Computed values

Formula; Case; Theory; Hirshfeld spin population on the ethoxo ligand
gaseous GeCl2(OEt); name: dichloro(ethoxo)germanium; ωB97X-D3(BJ); 0.15